Computed values

Ce1 Na2 O4 Y1 [P2/m] by r2SCAN+U → electric field gradient V_zz at Y 6.59 ×10²¹ V/m², electric field gradient asymmetry η at the yttrium nucleus 0.11
C4 Nb1 Sc1 Ta2 [P2/m] by r²SCAN → electric field gradient V_zz at Sc 0.26 ×10²¹ V/m², electric field gradient asymmetry η at the scandium nucleus 0.30, size of the Sc NMR quadrupolar coupling C_Q 1.36 MHz, position of the highest-frequency peak in the scandium NQR spectrum 0.289 MHz, electric field gradient V_zz at Nb -2.55 ×10²¹ V/m², electric field gradient asymmetry η at the niobium nucleus 0.30
La1 O12 P4 Rb1 [P21] by r²SCAN → electric field gradient V_zz at Rb 5.78 ×10²¹ V/m², electric field gradient asymmetry η at the rubidium nucleus 0.48, size of the Rb NMR quadrupolar coupling C_Q 18.7 MHz, position of the highest-frequency peak in the rubidium NQR spectrum 9.69 MHz, electric field gradient V_zz at La -5.37 ×10²¹ V/m², electric field gradient asymmetry η at the lanthanum nucleus 0.41
SrMoNiP2 [I-4m2] by r²SCAN → electric field gradient V_zz at Sr -3.97 ×10²¹ V/m², electric field gradient asymmetry η at the strontium nucleus 0.00, size of the Sr NMR quadrupolar coupling C_Q 29.3 MHz, position of the highest-frequency peak in the strontium NQR spectrum 4.88 MHz, electric field gradient V_zz at Mo 3.63 ×10²¹ V/m², electric field gradient asymmetry η at the molybdenum nucleus 0.00
Cu5 Sc1 Y4 [P4/mmm] by r²SCAN → electric field gradient V_zz at Sc 1.92 ×10²¹ V/m², electric field gradient asymmetry η at the scandium nucleus 0.00, size of the Sc NMR quadrupolar coupling C_Q 10.2 MHz, position of the highest-frequency peak in the scandium NQR spectrum 2.19 MHz
Al2 Au2 Sn1 [P63/mmc] by r²SCAN → electric field gradient V_zz at Al -0.67 ×10²¹ V/m², electric field gradient asymmetry η at the aluminum nucleus 0.00, size of the Al NMR quadrupolar coupling C_Q 2.37 MHz, position of the highest-frequency peak in the aluminum NQR spectrum 0.711 MHz, electric field gradient V_zz at Sn 9.44 ×10²¹ V/m², electric field gradient asymmetry η at the tin nucleus 0.00
C24H31BN9Tl [R3m] by r2SCAN+rVV10 → electric field gradient V_zz at Tl -14.3 ×10²¹ V/m², electric field gradient asymmetry η at the thallium nucleus 0.00, electric field gradient V_zz at B -1.32 ×10²¹ V/m², electric field gradient asymmetry η at the boron nucleus 0.00, size of the B NMR quadrupolar coupling C_Q 1.29 MHz, position of the highest-frequency peak in the boron NQR spectrum 0.646 MHz
B2 Fr2 Hf1 O6 [R-3m] by r²SCAN → electric field gradient V_zz at B 2.68 ×10²¹ V/m², electric field gradient asymmetry η at the boron nucleus 0.00, size of the B NMR quadrupolar coupling C_Q 2.63 MHz, position of the highest-frequency peak in the boron NQR spectrum 1.32 MHz, electric field gradient V_zz at O -6.64 ×10²¹ V/m², electric field gradient asymmetry η at the oxygen nucleus 0.80
Y3Pd3Zn [Cmcm] by r²SCAN → electric field gradient V_zz at Zn 7.54 ×10²¹ V/m², electric field gradient asymmetry η at the zinc nucleus 0.26, size of the Zn NMR quadrupolar coupling C_Q 22.3 MHz, position of the highest-frequency peak in the zinc NQR spectrum 6.59 MHz
Ag1 Cl6 Pu1 Rb2 [I4/m] by r2SCAN+U → electric field gradient V_zz at Rb -2.80 ×10²¹ V/m², electric field gradient asymmetry η at the rubidium nucleus 0.00, size of the Rb NMR quadrupolar coupling C_Q 9.04 MHz, position of the highest-frequency peak in the rubidium NQR spectrum 4.52 MHz, electric field gradient V_zz at Ag 1.59 ×10²¹ V/m², electric field gradient asymmetry η at the silver nucleus 0.00
La4 Mg1 Ru1 [F-43m] by r²SCAN → electric field gradient V_zz at Mg -0.27 ×10²¹ V/m², electric field gradient asymmetry η at the magnesium nucleus 0.00, size of the Mg NMR quadrupolar coupling C_Q 1.31 MHz, position of the highest-frequency peak in the magnesium NQR spectrum 0.393 MHz, electric field gradient V_zz at Ru 6.60 ×10²¹ V/m², electric field gradient asymmetry η at the ruthenium nucleus 0.00
ThZn3Ga [I4mm] by r²SCAN → electric field gradient V_zz at Th 16.3 ×10²¹ V/m², electric field gradient asymmetry η at the thorium nucleus 0.00, size of the Th NMR quadrupolar coupling C_Q 1229 MHz, position of the highest-frequency peak in the thorium NQR spectrum 369 MHz, electric field gradient V_zz at Ga 2.21 ×10²¹ V/m², electric field gradient asymmetry η at the gallium nucleus 0.00
Ca3 In9 Pd2 [Immm] by r²SCAN → electric field gradient V_zz at Pd -1.34 ×10²¹ V/m², electric field gradient asymmetry η at the palladium nucleus 0.79, size of the Pd NMR quadrupolar coupling C_Q 21.4 MHz, position of the highest-frequency peak in the palladium NQR spectrum 5.87 MHz
NaAgHfF6 [P-31c] by r²SCAN → electric field gradient V_zz at Na 0.46 ×10²¹ V/m², electric field gradient asymmetry η at the sodium nucleus 0.00, size of the Na NMR quadrupolar coupling C_Q 1.16 MHz, position of the highest-frequency peak in the sodium NQR spectrum 0.579 MHz, electric field gradient V_zz at Ag 2.55 ×10²¹ V/m², electric field gradient asymmetry η at the silver nucleus 0.00
PdC10N2H10Cl6 [P-1] by r2SCAN+rVV10 → electric field gradient V_zz at N 2.02 ×10²¹ V/m², electric field gradient asymmetry η at the nitrogen nucleus 0.28, size of the N NMR quadrupolar coupling C_Q 1.00 MHz, position of the highest-frequency peak in the nitrogen NQR spectrum 0.820 MHz
Cd1 Cl8 Co2 Cs1 [P-1] by r2SCAN+U+rVV10 → electric field gradient V_zz at Co -6.24 ×10²¹ V/m², electric field gradient asymmetry η at the cobalt nucleus 0.15, size of the Co NMR quadrupolar coupling C_Q 63.3 MHz, position of the highest-frequency peak in the cobalt NQR spectrum 13.5 MHz